Computed values

formula & symmetry & system & theory & remark & result & expt. \\
\hline
Co-Ni compound Co$_{2}$Ni$_{5}$ & C2/m & - & r2SCAN & - & modulus of rigidity 95 GPa; tensile modulus 249 GPa & - \\
iron iridium boride (FeIr$_{10}$B$_{3}$) & Fm$\bar{3}$m & - & r2SCAN & - & volume 12.9 Å³/atom & - \\
Al$_{3}$CuAs$_{2}$Se$_{2}$ & P$\bar{4}$m2 & - & r2SCAN & - & volume 22.2 Å³/atom & - \\
Ba$_{4}$Si$_{3}$O$_{10}$ & Cmce & - & r²SCANh & - & theoretical minimum vertical gap between the valence and conduction bands 5.55 eV; ρ 5.95 g/cm^3; decomposition energy (negative if stable) 217 meV/atom & - \\
AlCdSbS & R3m & - & HSE06, with r²SCAN's spin-orbit correction & - & theoretical energy gap of the cell's light-absorbing material 0.85 eV & - \\
HgBeTe₂ & No. 122 & - & HSE06 & - & theoretical bandgap energy 1.91 eV & - \\
CaMgF4 & C2/c & - & derived from diffusion Monte Carlo on cohesion (with LDA's fixed nodes) and from the RPA on formation and cohesion (on r²SCAN's orbitals) & - & RPA underestimation of the cohesive energy 0.20 eV/atom & - \\
scandium copper silicide (Sc$_{2}$CuSi$_{2}$) & C2/m & - & r2SCAN & - & ρ 4.21 g/cm^3; decomposition energy (negative if stable) 21 meV/atom; cohesive energy (E$_{coh}$) 5.00 eV/atom; DOS at the Fermi level 0.55 per eV per atom & - \\
praseodymium nickel germanide (Pr$_{2}$Ni$_{3}$Ge$_{5}$) & Ibam & (021) face, spin-restricted & r2SCAN & - & workfunction 4.01 eV & - \\
Ac-Ni-Ga compound AcNiGa$_{3}$ & I4mm & (112) face, spin-restricted & r2SCAN & - & E$_{surf}$ 1.06 J/m² & - \\
cobalt niobium telluride (CoNbTe$_{2}$) & P2$_{1}$/c & - & r²SCAN+rVV10 & - & ρ 7.39 g/cm^3; decomposition energy (negative if stable) 76 meV/atom; cohesive energy (E$_{coh}$) 4.53 eV/atom; DOS at the Fermi level 0.45 per eV per atom & - \\
Sr$_{2}$O$_{2}$F$_{2}$ & C2/m & - & r2SCAN & - & ρ 4.38 g/cm^3; decomposition energy (negative if stable) 22 meV/atom; cohesive energy (E$_{coh}$) 4.98 eV/atom & - \\
CuAl2-type NiTa$_{2}$ & I4/mcm & (211) face, spin-restricted & r2SCAN & - & E$_{surf}$ 2.78 J/m² & - \\
Sc-Ag-Al compound Sc$_{4}$AgAl$_{3}$ & Pmmm & - & r2SCAN & - & ρ 3.92 g/cm^3; decomposition energy (negative if stable) 10 meV/atom; cohesive energy (E$_{coh}$) 4.14 eV/atom; DOS at the Fermi level 0.66 per eV per atom & - \\
Ta-Ni compound Ta$_{3}$Ni$_{4}$ & I4/mmm & - & r2SCAN & - & modulus of rigidity 90 GPa; tensile modulus 239 GPa & - \\
Zr-Fe-Co compound Zr$_{2}$FeCo$_{3}$ & R$\bar{3}$m & (01$\bar{1}$2) face & r2SCAN & - & workfunction 3.86 eV & - \\
manganese beryllium boride (Mn$_{2}$Be$_{3}$B$_{2}$) & Cmmm & - & r2SCAN & - & modulus of rigidity 152 GPa; tensile modulus 338 GPa & - \\
Ti$_{3}$Fe$_{3}$Li$_{4}$Sb$_{2}$O$_{16}$ & P1 & - & r²SCAN+U & - & volume 10.7 Å³/atom & - \\
Bi2GeTe4 & R-3m & - & HSE06 & - & theoretical bandgap energy 1.01 eV & band gap = 0.19 eV (trigonal) \\
α-B$_{2}$O$_{3}$ & P3$_{1}$21 & - & derived from the RPA on formation and cohesion (on r²SCAN's orbitals) & - & RPA-calculated energy of formation per atom of oxygen -4.30 eV & - \\
CaRhGa6 & P4/mmm & - & r2SCAN & - & E$_{f}$ -0.47 eV/atom & - \\
cubic quadruple perovskite Mn$_{7}$NdO$_{12}$ & - & - & r2SCAN & - & bulk modulus B$_{0}$ 211 GPa & - \\
Mn7GaN2 & P4/mmm & - & r2SCAN & the magnetic order is undecided & largest atom-resolved magnetic moment 4.20 Bohr magnetons; μ_0M_s 0.92 T; abs(P(E$_{F}$)) 44 %; FM stabilisation energy against the most favourable competing order -96 meV per magnetic atom & Mn3.5Ga0.5N (alloy, perovskite, Pm-3m): saturation moment per atom = 0.143 μB (0 K) \\
Cs2AsTe3 & P21/c & - & HSE06 & - & tensile modulus 12.7 GPa; modulus of rigidity 5 GPa; bulk modulus of elasticity 10 GPa; A^U 0.91 & - \\
Na2HgTe2 & Ibam & - & r²SCAN+rVV10 & - & first-step O$_{2}$ uptake by mass 9.6 % & - \\
aluminum ruthenium oxide (AlRu$_{2}$O$_{6}$) & P321 & - & r²SCAN+DMFT at 600 K & - & magnetic-ion character at the poorer band edge in DMFT, set to 0 if gapless or if a wide band determines the gap 0.00 % & - \\
rock-salt RbF & Fm-3m & no spin & r2SCAN & - & ρ 3.87 g/cm^3; cohesive energy (E$_{coh}$) 3.67 eV/atom & RbF (Fm-3m): cohesive energy = 3.55 eV per atom; RbF (rock salt, Fm-3m): density = 3.843 g/cm³ (polycrystal) \\
AlAsO$_{4}$ & I4$_{1}$md & - & r2SCAN & - & bulk modulus B$_{0}$ 233 GPa & AlAsO4 (trigonal, P3121): bulk modulus = 36 GPa \\
AuSiP & R3m & - & r2SCAN & - & bulk modulus B$_{0}$ 87 GPa & - \\
SnFeLaCaO$_{6}$ & Pc & - & HSE06 & - & theoretical bandgap energy 3.80 eV & - \\
barium calcium phosphide (Ba$_{2}$CaP$_{2}$) & P2$_{1}$/c & - & r²SCAN+rVV10 & - & modulus of rigidity 15 GPa; tensile modulus 39 GPa & - \\
Ce-Cu-Hg compound Ce$_{2}$Cu$_{2}$Hg & Cmmm & - & HSE06 & - & E$_{f}$ -0.37 eV/atom & - \\